Computed values

r2SCAN+rVV10 gives a free-standing (111) film of 5 cation layers cut from monoclinic (P21/c) HfO2 (with 5 H2O taken up on each face per 49 Å² cell) (remark: this method missed its lab check) a surface energy γ (mean of both faces, relative to the crystal and free H2O at 0 K) of -0.44 J/m^2 and a total-energy change on adsorption per H<sub>2</sub>O added to the pristine slab (negative if stabilizing) of -1.314 eV.
rev-vdW-DF2 gives CN on the (111) surface of rhodium precovered with 4.0 carbon atoms per nm² (periodic surface cell of 1.01 square nanometres) (remark: the layer rearranges into a higher form than its reference, and a lower one may exist) a Bader net charge Q<sub>ads</sub> of -0.52 e, a change in surface work function after adsorption of 0.25 eV and a highest harmonic wavenumber of the adsorbate of 1791 1/cm.
HSE06 on r2SCAN geometries gives an O atom (bonded to 1 In, 1 Ga and 2 Zn; 3.21 Å from the defect) at an O vacancy holding two H (charge 0; as two H on metals; the missing O was bonded to 1 In, 1 Ga and 2 Zn; nearest metals In at 1.9 Å, Zn at 2.4 Å, Zn at 2.4 Å, Ga at 2.7 Å and Zn at 3.4 Å) in amorphous In-Ga-Zn-O (In:Ga:Zn = 1:1:2) (remark: such values missed their lab check; a learned potential made the glass; includes a lasting rearrangement of the glass) an oxygen-17 quadrupolar coupling C_Q of 3.20 MHz.
HISS gives Al_In defect near the interface between amorphous HfO<sub>2</sub> and the amorphous In<sub>3</sub>GaZn<sub>2</sub>O<sub>8</sub> beneath it (a-In<sub>3</sub>GaZn<sub>2</sub>O<sub>8</sub> side of interface 1, d = 3.3 Å) (remark: one site in one model; includes a wider rearrangement of the stack; the same calculation in HSE06 missed its lab check) a (+2/0) charge transition level above the a-In<sub>3</sub>GaZn<sub>2</sub>O<sub>8</sub> VBM of 1.20 eV.
r2SCAN ΔSCF on HSE06 geometries gives an added F atom (bonded to 1 Si at 1.61 Å; 0.7 Å into the amorphous SiO2 from the interface) at a Si dangling bond (backed by three Si) with added F (charge 0; at the interface) in a stack of SiO<sub>2</sub>/Si(001) (remark: atoms' shifts narrowly missed their lab check; one small model of the interface) a F 1s BE (vs. Si VBM, calibrated to one measured peak) of 685.31 eV.
PBE0-D3(BJ)/SMD//B3LYP-D4 predicts that the aqueous cleavage of the Si-O bond of Si(OSiH3)(OH)2-OSiH3 (a cluster model of SiO2) by HF with H3PO4 (3 further explicit waters, etchant at 1 mol/L, its parts already together, associative path) (remark: this method missed its lab check) has a complexation free energy at 25 °C (reactant complex minus separated reactants) of 19.6 kJ mol⁻¹, a Gibbs free energy difference ΔG at 25 °C of transition state 1 (Si-F formation accompanied by H transfer) with respect to the sum of the isolated reactants of 64.3 kJ mol⁻¹, a relative Gibbs energy of intermediate 1 (adduct, 25 °C, separated reactants = 0) of 48.8 kJ mol⁻¹, a ΔG of the second intermediate vs. separated reactants (adduct, 25 °C) of 46.0 kJ mol⁻¹, a TS3 free energy vs. free reactants (Si-O bond rupture, 25 °C) of 52.2 kJ mol⁻¹ and a ΔG of the product complex vs. separated reactants (25 °C) of 20.2 kJ mol⁻¹.
B2GP-PLYP-D3(BJ)//ωB97X-D3(BJ) gives the gas-phase ion-pair formation e⁻ + PhPO3H2 → Ph⁺ + PO(OH)2⁻ + e⁻ (parent molecule: phenylphosphonic acid) (remark: not checked against measurements) a 0 K thermochemical threshold energy of 10.21 eV.
PBEsol gives the Ruddlesden-Popper phase Sr<sub>2</sub>TiO<sub>4</sub> with 2 La-for-Sr and 2 Al-for-Ti substitutions per 4 formula units (lowest arrangement found, stress-free, space group Pmma, the ideal Ruddlesden-Popper cell's axes a ≤ b, single domain at 0 K and fixed strain) (remark: the same calculation in r2SCAN+rVV10 missed its lab check) a min. principal dielectric constant (static) of 20.4, a median eigenvalue of the static permittivity tensor ε<sub>s</sub> of 30.3 and a largest principal component of the total (electronic + ionic) static dielectric tensor of 37.9.
transition-state theory with Eckart tunneling on PW6B95-D3(BJ)//ωB97X-D3(BJ) gives the gas-phase reaction MoOCl4 + cyclo[OSiH2OSiH2] → MoO(OSiH2OSiH2Cl)Cl3 (second reactant: a molecular model of a siloxane ring of two Si; surface modeled: silica) (remark: not checked against measurements; overstated, as the saddle lies below the reactants) a log₁₀[k<sub>∞</sub>(100 °C)/(cm³ molec⁻¹ s⁻¹)] of -11.0, a log₁₀[k<sub>∞</sub>(200 °C)/(cm³ molec⁻¹ s⁻¹)] of -11.7, a log₁₀[k<sub>∞</sub>(300 °C)/(cm³ molec⁻¹ s⁻¹)] of -12.2 and a log₁₀[k<sub>∞</sub>(400 °C)/(cm³ molec⁻¹ s⁻¹)] of -12.5.
PBEsol ΔSCF on r2SCAN+rVV10 geometries predicts that an O atom (bonded to H and C) of intact adsorbed acetic acid on clean Co(0001) (areal coverage of 1.19 per square nanometer) has an O 1s core-electron binding energy (CEBE) from E<sub>F</sub> on a scale anchored to one measured line of 533.62 eV.
rev-vdW-DF2 gives the dissociation of adsorbed MoOI into adsorbed MoO and I on Mo(110) (remark: this method puts whole depositions too far uphill) a reaction energy with each species adsorbed separately of 0.24 eV.
optB88-vdW//rev-vdW-DF2 gives the cyclo[C(CH<sub>2</sub>CH<sub>3</sub>)(O)CHCCHCH] surface species on iridium (211) (remark: the same calculation in rev-vdW-DF2 missed its lab check) a formation energy referenced to gas-phase CH<sub>4</sub>, H<sub>2</sub>O and H<sub>2</sub> of 6.03 eV.
RPBE//rev-vdW-DF2 predicts that the SiH<sub>2</sub>CH<sub>3</sub> adsorbate on the Co/Si-terminated CoSi(100) facet (remark: the same calculation in rev-vdW-DF2 missed its lab check) has a formation energy referenced to gas-phase CH<sub>4</sub>, SiH<sub>4</sub> and H<sub>2</sub> of -0.24 eV.
rev-vdW-DF2 gives the band of the rock of CH3 bonded to N (mixed with the antisymmetric N-C stretch of CH3 bonded to N; the 4th highest in wavenumber of 4 such; one mode per cell) at the reacting site before the step O-H* + O-SiMe2(NMe2)* → (O)2SiMe2* + HNMe2 (earlier: SiMe2(NMe2)2 binds at O-H and loses NMe2 as HNMe2) on a-SiO<sub>2</sub> (4.1 OH/nm²) (slab model with a cell area of 1.5 nm²) (remark: not checked against measurements; one small patch, and a learned potential made the glass) an integrated IR absorption intensity per cell, polarised along the surface normal of 6.6 km/mol.
HSE06 gives a Si atom (bonded to 3 Si at 2.36 to 2.41 Å; 2.3 Å from the defect's centre; 3.2 Å into the Si from the interface) at a Si vacancy (charge 0; 1.8 Å into the Si from the interface) in a stack of Si<sub>4</sub>O<sub>5</sub>N<sub>2</sub>/Si(001) (remark: one small model of the interface; atoms move off their sites) a ground-state IAO charge of Si of -0.28 e.
PBEsol + Boltzmann transport gives P21/m AuAl(010) roughened by a half-monolayer strip of its own atoms between two straight steps (steps about 12.7 Å apart, 160 Å² surface cell, cell with β = 92°) (remark: the same calculation in r2SCAN missed its lab check on pure metals) a 1 − p, with p the Fuchs specularity parameter (0 for specular reflection) of 0.605, a ⟨Δρ·d⟩ per surface, average over current directions, thick film of 12.14 μΩ cm nm, a thick-film resistivity increase times thickness per surface for current along [100], parallel to the steps of 14.14 μΩ cm nm and an added resistivity times thickness per surface of a thick film (current perpendicular to [100], across the steps) of 10.04 μΩ cm nm.
r2SCAN+rVV10 gives a ferroelectric o-phase (Pca21) Hf<sub>0.5</sub>Zr<sub>0.5</sub>O<sub>2</sub> (001) layer between two grounded Mo (110) contacts (8 cation planes thick, ordered alloy, bcc Mo strained to fit the film, abrupt single-domain model, polarization counted from cubic fluorite, with 1/2 H added for each outermost cation at its top interface, polarized toward the top interface, planes counted from the interface that the polarization points away from) (remark: not checked against measurements) an average cation Bader charge in cation layer 7 of 2.66 e and an average cation Bader charge in cation layer 8 of 2.36 e.
transition-state theory on rev-vdW-DF2 with r2SCAN+rVV10's prefactor predicts that a single Si adatom on bare C54-TiSi2(001) (remark: the same calculation in r2SCAN+rVV10 missed its lab check on barriers; the thin slab distorts; the surface is metastable, as it has a lower form) has a Γ<sub>hop</sub> per path in the second easiest direction at 25 °C of 0.0028 s⁻¹, a Γ<sub>hop</sub> per path in the second easiest direction at 100 °C of 3.3 s⁻¹, a Γ<sub>hop</sub> per path in the second easiest direction at 250 °C of 11000 s⁻¹ and a Γ<sub>hop</sub> per path in the second easiest direction at 400 °C of 960000 s⁻¹.
r2SCAN-D4//PBE0-D3(BJ) predicts that the gas-phase reaction Hf(OMe)4(C2H4) → Hf(OMe)4 + C2H4 (remark: not checked against measurements; a ligand is only loosely held) has a bond dissociation enthalpy at 298 K of 10.8 kJ mol⁻¹.
PBEsol gives copper on Co sites in the B20 CoSi(001) / Ti-terminated TiN(111) coincidence interface (Γ = 1/1.15 atoms/nm², 6:15 interface supercell, twisted by 0°, TiN lattice strained 1.5% and -2.4%) (remark: not checked against measurements; an idealized interface, with no sites tried inside the TiN; the interface was relaxed in a higher electronic state) a minimum segregation energy over all sites, relative to a substitutional site in bulk CoSi (negative if bound) of -0.59 eV.
ωB97M-V//ωB97X-D3(BJ) gives the gas-phase dissociation RuCp(SiH3)(CO)⁻ (rearranged) → Ru(SiH3)(CO) + Cp⁻ (remark: not checked against measurements) a dissociation energy at 0 K of 3.81 eV.
PBEsol predicts that polar orthorhombic (Pca21) ZrO2 with Gd on 3.12% of the cation sites and Ta on 3.12% of the cation sites (stress-free, one quasi-random Zr30GdTaO64 cell, uniform polarization reversal with the polar and spacer layers swapping roles) (remark: not checked against measurements) has an energy of the switched state relative to the initial state, with the dopant sites unchanged of 0.0 meV per formula unit and a P<sub>s</sub> along c (ΔP/2) of 54.0 μC cm⁻².
ωB97M-V without VV10//ωB97X-D3(BJ) gives gaseous AlCl2(OPh) (name: dichloro(phenoxo)aluminium) a permanent dipole moment (PDM) of 1.06 D.
r2SCAN+rVV10 gives the reaction Zn* + 2 CH3OH(g) → Zn vacancy holding 2 H + Zn(OCH3)2(g) at a top Zn atom (originally bonded to 3 O) on bare wurtzite ZnO(10-10) (1.34 nm² cell) (remark: this method missed its lab check on which materials etch) an overall reaction energy, normalized per atom removed of 0.98 eV.